* Bi3Sb5S6Se6, sheet: HSE06 (remark: doubtful: it includes the strain energy of another functional's geometry) ΔE_mix vs. isostructural 2D Bi4S3Se3 and 2D Sb4S3Se3 -2.746 meV per atom